According to HSE, a Ge atom (bonded to 1 Si at 2.36 Å and 2 Ge at 2.46 to 2.47 Å; 0.0 Å from the defect's centre; 0.5 Å into the Si0.25Ge0.75 from the interface) at a Ge dangling bond (backed by two Ge and one Si) (charge 0; spin moment 1 μB; 0.5 Å into the Si0.25Ge0.75 from the interface) in a stack of SiO2 on the (001) surface of relaxed Si0.25Ge0.75 (remark: one small model of the interface; the alloy is an ordered stand-in) has an intrinsic-atomic-orbital (IAO) charge of Ge (ground state) of -0.06 e.